Simulation summary

Task: estimate the r2SCAN+rVV10 result for the band of the antisymmetric C-H stretch of CH3 bonded to C (2 modes per cell) at the reacting site before the step O-H* + O-Ru(EtCp)* → (O)2Ru* + EtCpH (earlier: Ru(EtCp)(dmpd) binds at O-H and loses dmpd as Hdmpd; dmpd = 2,4-dimethylpentadienyl) on amorphous SiO$_2$ slab bearing 4.1 OH per square nanometer of surface (1.5 nm² surface cell) (remark: not checked against measurements; one small patch, and a learned potential made the glass).
Answer: absolute IR intensity A per cell (E-field perpendicular to the surface) 0.3 km/mol